Calculated properties

formula; space group; theory; enthalpy of formation [eV per atom]
PrCu₂Si₂; I4/mmm; r2SCAN+rVV10; -0.63